Li₂HgSnSSe₃ (space group Cm, monoclinic); DFT (PBEsol); polycrystalline shear wave velocity 1.617 km/s; Debye temperature from elastic constants 185.4 K
ZrNbZn intermetallic (space group I4mm, tetragonal); PET-MAD-S 1.6 (machine-learned potential); formation energy -0.1 eV atom⁻¹
silicon(IV) fluoride (space group I4̄3m, cubic); HSE06+BSE; binding energy E_bind of the lowest momentum-direct exciton 3.705 eV; E_opt (first bright exciton) 8.142 eV; refractive index n at 589 nm with electron-hole interaction 1.349
TaNbCo₆ intermetallic (space group Fm3̄m, cubic), +3% biaxial strain in the (110) plane, other dimensions held; DFT (r2SCAN); D(E) averaged from about 0.2 eV below to about 0.2 eV above EF 0.785 states/eV per atom; strain energy 38.79 meV per atom; mean in-plane stress σ∥ (positive = tensile) 16.42 GPa
Zr6Ta3IrRh2 (space group Cmmm); PET-MAD-S 1.6 (machine-learned potential); formation energy -0.4 eV atom⁻¹
V₃Cu₄ intermetallic (space group P6/mmm, hexagonal); DFT (r2SCAN); volumetric mass density 7.672 g/cc; average nearest-neighbor distance 2.396 Å; lattice parameter a 4.607 Å; c 4.793 Å; first-shell ⟨d⟩ at the Cu site 2.747 Å
Ca2FeCo3Si4 (space group C222); PET-OMat-S (machine-learned potential); G_VRH 75.11 GPa; aggregate Young's modulus Y (VRH) 183.0 GPa; highest Gamma-point phonon wavenumber of the calculated cell 398.4 cm^-1; alloy formation enthalpy from the I4/mmm parent compounds CaFe₂Si₂ and CaCo₂Si₂ -7.251 meV per atom; polycrystalline Poisson's ratio ν (Hill average) 0.218; polycrystalline longitudinal sound velocity 6.688 km/s
In₂PAs (space group P3m1, trigonal); SevenNet-0 (machine-learned potential); atomic volume 28 A^3/atom